Computed values

Calculations on methylsilane adsorbed on methylated a-SiO₂ (SiOCH model) with 2.8 Si-CH₃ and 1.4 OH per nm² (surface cell area 1.45 nm²) with transition-state theory on ωB97M-V//r²SCAN+rVV10 (remark: not checked against measurements; one patch of a glass that a learned potential made; the slab may have a lower form) yield a Arrhenius activation energy of molecular desorption (250 °C) of 0.33 eV, a log10 of the rate constant of molecular desorption in s⁻¹ (150 °C) of 11.0, a log10 of the rate constant of molecular desorption in s⁻¹ (250 °C) of 11.8, a log10 of the rate constant of molecular desorption in s⁻¹ (350 °C) of 12.3 and a log10 of the rate constant of molecular desorption in s⁻¹ (450 °C) of 12.6.

Calculations on Mo(CO)6 adsorbed on (0001) surface of β-Si₃N₄ with 6.0 OH and 6.0 NH groups per square nanometre (surface cell area 1.50 nm²) with transition-state theory on r²SCAN+rVV10 (remark: not checked against measurements; the slab has a lower form) yield a Arrhenius activation energy of molecular desorption (250 °C) of 0.54 eV, a log10 of the prefactor of molecular desorption in s⁻¹ (250 °C) of 17.1, a log10 of the rate constant of molecular desorption in s⁻¹ (150 °C) of 10.7, a log10 of the rate constant of molecular desorption in s⁻¹ (250 °C) of 11.9 and a log10 of the rate constant of molecular desorption in s⁻¹ (350 °C) of 12.7.